DFT results

Crystal & Case & Theory & Remark & Initial-state O 1s core-level shift (CLS) from the mean O binding energy in the defect-free film [eV] & Change in the atom's initial-state O 1s binding energy on introducing the defect [eV] \\
\hline
reduced-density amorphous InGaZnO4 (ρ = 5.53 g cm⁻³) & O atom (bonded to 1 In, 1 Ga and 2 Zn; 2.55 Å from the defect) at interstitial H (charge -1; as H on metal; nearest metals Zn at 1.7 Å, Zn at 1.9 Å, Zn at 2.1 Å, Ga at 2.7 Å and Zn at 2.7 Å) & DFT (r2SCAN) & not checked against measurements; a learned potential made the glass; usually not the lowest form at this charge; without the cell's charged background, about 0.2 eV higher per unit of positive charge; with the core hole its sign may differ & -0.38 & -0.23 \\